First-principles data

GaIn3P4 in R3m, #160, point defect Ge_Ga, site fraction 1/4 | GGA-PBE (remark: doubtful) | total spin magnetic moment of the cell 0.262 μB | max. atomic spin moment m_s 0.043 μB
wurtzite zinc(II) selenide, neutral point defect H_i, simulation box of 36 atoms | GGA-PBEsol | total spin magnetic moment of the cell 1 μB | max. atomic spin moment m_s 0.152 μB
CsCl-type cobalt monosilicide, point defect Ru_Co, site fraction 1/16 | GGA-PBE (remark: doubtful) | total spin magnetic moment of the cell 9.305 μB
S2Te2VW in P3m1, #156, point defect I_Te (next to 3 V), site fraction 1/8 | LDA | total spin magnetic moment of the cell 1.002 μB | max. atomic spin moment m_s 0.217 μB
Ge5N8Si in Pm, #6, neutral point defect Vac_Ge (site 3 of 5), simulation box of 28 atoms | r²SCAN | total spin magnetic moment of the cell 4 μB | max. atomic spin moment m_s 0.708 μB
cubic rubidium magnesium fluoride, neutral point defect Vac_Mg, simulation box of 40 atoms | r²SCAN | total spin magnetic moment of the cell 2 μB | max. atomic spin moment m_s 0.212 μB
Ge2LiN3 in Cmc2_1, #36, point defect C_N (4-fold site), site fraction 1/18 | GGA-PBEsol | total spin magnetic moment of the cell 1 μB | max. atomic spin moment m_s 0.401 μB
Y2TaNbO8 in C2, Ca substituting for Y (site 1 of 2), 1 in 4 | AM05 (remark: doubtful) | total spin magnetic moment of the cell 0.399 μB | max. atomic spin moment m_s 0.041 μB
GaIn3Se4 in P3m1, #156, point defect Sn_Ga, site fraction 1/4 | r²SCAN (remark: doubtful: the moment doesn't fit the electron count, so bands are partly filled on this k-mesh) | total spin magnetic moment of the cell 0.555 μB | max. atomic spin moment m_s 0.102 μB
Ga2AlSb3 in I-4m2, neutral Al vacancy, under -1% of biaxial strain in the (001) plane, 30-atom cell | HSE (remark: doubtful: the k-mesh, or the interpolation on it, may be too coarse) | total spin magnetic moment of the cell 2.991 μB | max. atomic spin moment m_s 0.181 μB
NbS8VW2 in Pmm2, #25, point defect As_S (next to 2 Nb and 1 W), 12.5% As doping | revTPSS | total spin magnetic moment of the cell 0.013 μB
GeO4Ti in Cmmm, #65, neutral point defect Vac_Ge, simulation box of 24 atoms | GGA-PBE | total spin magnetic moment of the cell 4 μB | max. atomic spin moment m_s 1.053 μB
Al2GaInP4 in P3m1, #156, point defect Si_P (next to 4 Al), 25% Si doping | GGA-PBEsol (remark: doubtful) | total spin magnetic moment of the cell 0.306 μB | max. atomic spin moment m_s 0.078 μB
AlGaInPSb2 in P2_1, #4, point defect Ni_Ga, site fraction 1/4 | LDA (remark: doubtful: the moment doesn't fit the electron count, so bands are partly filled on this k-mesh) | total spin magnetic moment of the cell 0.893 μB | max. atomic spin moment m_s 0.372 μB
Br5KSn2 in I4/mcm, #140, neutral point defect Vac_Br (4-fold site), simulation box of 32 atoms | LDA (remark: doubtful) | total spin magnetic moment of the cell 0.029 μB | max. atomic spin moment m_s 0.003 μB
Mo2S3Se in P3m1, #156, neutral point defect S_Mo (next to 6 S), simulation box of 24 atoms | LDA (remark: doubtful) | total spin magnetic moment of the cell 0.380 μB | max. atomic spin moment m_s 0.076 μB